DFT results

At the r²SCAN level, MoZn [P21/m, No. 11] shows a ρλ product along the least favorable axis of 20.2 ×10⁻¹⁶ Ω m². According to r²SCAN+U+rVV10, MgCr2F12 [P-1, No. 2] has an elastic constant C44 of 14.5 GPa, an elastic constant C55 of 8.6 GPa, an elastic constant C66 of 20.2 GPa, an elastic constant C14 of -4.3 GPa, an elastic constant C15 of 2.2 GPa and an elastic constant C16 of -0.5 GPa. At the r²SCAN level, CaPd2SiAs [I4mm, No. 107] shows a shear elastic modulus of 36.5 GPa, a Young's modulus of 98.5 GPa, a transverse contraction ratio of 0.35, a volumetric mass density of 6.58 g cm⁻³, a bulk modulus −V(∂P/∂V) of 107 GPa and a universal anisotropy index A^U of 0.82. According to r²SCAN+rVV10, Ga2TeS2 [Cc] has an E above hull of 53 meV atom⁻¹, a cohesive energy of 3.58 eV per atom, a volumetric mass density of 4.34 g cm⁻³ and a formation energy per atom including spin-orbit coupling of -0.633 eV per atom. According to r²SCAN, Sc4Pd2Pt [R-3m] has a bandwidth of hyperbolic dispersion of 0.00 eV and an average interband ε₂ between 800 and 2500 nm of 40. At the r²SCAN+rVV10 level, CaAgScTe3 [C2/m, No. 12] shows a formation enthalpy of -1.20 eV per atom. At the r²SCAN level, YAg3 [I4/mmm, No. 139] shows an interband imaginary permittivity ε″ at 3 eV of 6.1 and an interband imaginary permittivity ε″ at 5 eV of 7.1. At the r²SCAN level, BiInO4 [Cmmm, No. 65] shows a nearest-neighbour Bi–O distance of 2.06 Å and a nearest-neighbour In–O distance of 2.14 Å. According to r²SCAN, LaYSc [P3m1, No. 156] has a V_zz at the Sc nucleus of 1.36 ×10²¹ V/m², an EFG asymmetry parameter η at the Sc site of 0.00, an absolute value of the nuclear quadrupole coupling constant of scandium of 7.25 MHz and a highest Sc NQR frequency of 1.55 MHz. According to r²SCAN, MnFeRuGa [Cm, No. 8] has an elastic constant C11 of 267 GPa, an elastic constant C12 of 130 GPa, an elastic constant C13 of 83.2 GPa, an elastic constant C22 of 277 GPa, an elastic constant C23 of 93.5 GPa and an elastic constant C33 of 313 GPa. At the r²SCAN+rVV10 level, LaBiSe3 [Pnma, No. 62] shows a formation enthalpy of -1.38 eV per atom. According to r²SCAN, Sr2PdCu2 [C2/c, No. 15] has a V_zz at the Sr nucleus of 4.19 ×10²¹ V/m², an EFG asymmetry parameter η at the Sr site of 0.92, an absolute value of the nuclear quadrupole coupling constant of strontium of 30.9 MHz, a highest Sr NQR frequency of 4.78 MHz, a V_zz at the Pd nucleus of -9.05 ×10²¹ V/m² and an EFG asymmetry parameter η at the Pd site of 0.37. At the r²SCAN+rVV10 level, K2RuONBr5 [Pnma, No. 62] shows a theoretical electronic band gap of 1.94 eV. At the r²SCAN level, CrFeSb [F-43m, No. 216] shows a Drude plasma energy ħΩ_p of 3.90 eV, a Fermi velocity v_F (rms) of 4.14 ×10⁵ m/s, a ρ_0 × λ of 14.8 ×10⁻¹⁶ Ω m² and a current spin polarisation P of 68 %. According to r²SCAN, Ca2CoAgN [P4/mmm, No. 123] has a ρλ product along the least favorable axis of 20.9 ×10⁻¹⁶ Ω m². According to r²SCAN, SrCuIn [C2/m] has an electronic DOS at the Fermi energy of 0.57 per eV per atom. At the r²SCAN level, Nd3Si2O8Cl [Pnma, No. 62] shows a number of electrons in occupied 3p states per Cl atom of 5.4 and an occupied Cl 3p band center relative to the valence band maximum of -2.41 eV. At the r²SCAN level, La9Ga4 [I4/m, No. 87] shows a volume-normalized absorption cross section of a small nanosphere in water (400–700 nm) of 15 μm²/μm³ and a volume-normalized absorption cross section of a small nanosphere in water (700–1350 nm) of 4.1 μm²/μm³. At the r²SCAN level, Cr2Ni9Ge [P4/mmm, No. 123] shows a mean atomic volume of 11.0 A^3/atom. According to r²SCAN, InBO3 [Pnma] has a number of electrons in occupied 2p states per O atom of 4.9 and an occupied O 2p band center relative to the valence band maximum of -2.86 eV. According to r²SCAN, Mg2Pt8Sb [P4/mmm, No. 123] has a Drude plasma energy ħΩ_p of 4.49 eV, a Fermi velocity v_F (rms) of 4.28 ×10⁵ m/s, a ρ_0 × λ of 11.9 ×10⁻¹⁶ Ω m², a plasma frequency along the direction where it is lowest of 3.86 eV, a plasma frequency along the direction where it is highest of 4.78 eV and a product of bulk resistivity and mean free path (ρ_0λ) along the optimal axis of 10.5 ×10⁻¹⁶ Ω m². At the r²SCAN level, Y2Ni3ZnGa4 [P-4m2, No. 115] (remark: metallic, and in good metals electrons carry most of the heat) shows a B/G ratio of 2.96, a longitudinal elastic wave velocity (v_l) of 4.82 km/s, a transverse elastic wave velocity v_t of 2.33 km/s, an average elastic wave velocity v_m of 2.62 km/s, a Debye temperature θ_D of 307 K and a lower limit of lattice thermal conductivity of 0.82 W/(m K). At the r²SCAN level, Zr5Sn3B [P63/mcm, No. 193] shows a mean atomic volume of 20.5 A^3/atom. According to r²SCAN, ZrNb3Zn8 [P3m1] has a ρλ product along the least favorable axis of 57.3 ×10⁻¹⁶ Ω m². At the r²SCAN level, CaYIr2Ge4 [Immm, No. 71] shows a theoretical electronic band gap of 0.00 eV. At the HSE06 level, Sr2Mn12As7 [P-6, No. 174] shows a theoretical electronic band gap of 0.00 eV. At the r²SCAN+rVV10 shifted to the HSE06 gap level, KLiScBr5 [C2/c, No. 15] shows a refractive index (589 nm, nearly ⊥ ab plane) of 1.85, a refractive index for 589 nm light polarised at an angle of 6° to the a-axis of 1.86 and a n (E ∥ b, λ = 589 nm) of 1.86. At the r²SCAN level, RhNb3Se6 [P6322] shows a Rh 4d contribution to N(E_F) in states per eV per Rh atom of 0.98, a Nb 4d contribution to N(E_F) in states per eV per Nb atom of 0.73 and a Se 4p contribution to N(E_F) in states per eV per Se atom of 0.17. At the r²SCAN+U level, Ca2Mn2O5 [Ima2] shows a nearest-neighbour Mn–O distance of 1.92 Å and a nearest-neighbour Ca–O distance of 2.29 Å. According to r²SCAN+rVV10, Ca3MgP [P21/m, No. 11] has a ρλ product along the least favorable axis of 218 ×10⁻¹⁶ Ω m² and a current spin polarisation P of -32 %. At the r²SCAN level, Sc8Cu2Au [C2/m, No. 12] shows an elastic constant C44 of 50.4 GPa, an elastic constant C55 of 34.8 GPa, an elastic constant C66 of 29.3 GPa, an elastic constant C15 of 5.1 GPa, an elastic constant C25 of -1.2 GPa and an elastic constant C35 of -11.1 GPa. At the r²SCAN level, Zr2Au6Al [C2/m, No. 12] shows a Drude plasma energy ħΩ_p of 3.58 eV, a Fermi velocity v_F (rms) of 5.83 ×10⁵ m/s, a ρ_0 × λ of 23.6 ×10⁻¹⁶ Ω m², a plasma frequency along the direction where it is lowest of 3.10 eV, a plasma frequency along the direction where it is highest of 4.11 eV and a product of bulk resistivity and mean free path (ρ_0λ) along the optimal axis of 17.5 ×10⁻¹⁶ Ω m².